First-principles data

1. AuAg (space group No. 187): PET-OMAD-S (machine-learned potential) V/N 21 Å^3/atom